DFT results

[WC] Mg3S2Se (P-3m1), substitutional As on the Se site, substituted fraction x = 1/4 (remark: doubtful: it includes the strain energy of another functional's geometry): energy of substitution = 2.4 eV
[PET-OMAD-S (machine-learned potential)] TiTaSi4 (C2), Sn substituting for Ta, 1 in 5: energy of substitution = 4.4 eV
[LDA] Hf2Ru2AsP (P-6), Si substituting for As (next to 6 Hf and 3 Ru), 1 in 6: energy of substitution = -0.2 eV
[GGA-PBE] B20 GaPt, substitutional Hg on the Ga site, substituted fraction x = 1/16: energy of substitution = 1.8 eV
[MACE-MPA-0+D3(BJ) (machine-learned potential)] HfS4Sn (P3m1), substitutional Se on the S site (site 2 of 4), substituted fraction x = 1/16: energy of substitution = 0.3 eV
[GGA-PBEsol] Ge3Si3N8 (R3), C substituting for N (next to 3 Ge), 1 in 16: energy of substitution = 2.8 eV
[LDA] Cu4Si2Zr3 (P31m), substitutional As on the Si site, substituted fraction x = 1/6 (remark: doubtful: it includes the strain energy of another functional's geometry): energy of substitution = -0.3 eV
[SevenNet-l3i5 (machine-learned potential)] Cd4S3Se (R-3m), Br substituting for S (site 2 of 2), 1 in 12: energy of substitution = -0.2 eV
[GGA-PBEsol] MgZnTe2 (P-4m2), Cd substituting for Zn, 1 in 8: energy of substitution = 0.0 eV
[r2SCAN+rVV10] SiGe11 (P3m1), In substituting for Si, 1 in 4 (remark: doubtful: it includes the strain energy of another functional's geometry): energy of substitution = 0.6 eV
[SCAN] phosgenite-type Br2CO3Pb2, substitutional Se on the Br site (13-fold site), substituted fraction x = 1/8 (remark: doubtful: it includes the strain energy of another functional's geometry): energy of substitution = 2.5 eV
[GGA-PBE] alpha-quartz beryllium fluoride (P3121), substitutional B on the Be site, substituted fraction x = 1/9: energy of substitution = 6.9 eV
[PBE+D3(BJ)] ordered AlAs0.5P0.5 (P-4m2), substitutional Ga on the Al site, substituted fraction x = 1/16 (remark: doubtful: it includes the strain energy of another functional's geometry): energy of substitution = 0.3 eV
[GGA-PBE] Y3InN4 (I4/mmm), Pb substituting for In, 1 in 4 (remark: doubtful: it includes the strain energy of another functional's geometry): energy of substitution = 1.3 eV
[PET-OMat-S (machine-learned potential)] GeMg2N4Si (P21), substitutional Ga on the Si site, substituted fraction x = 1/4: energy of substitution = 3.4 eV
[r²SCAN] MgScAlO4 (R3m), Zn substituting for Al, 1 in 4 (remark: doubtful: it includes the strain energy of another functional's geometry): energy of substitution = 5.9 eV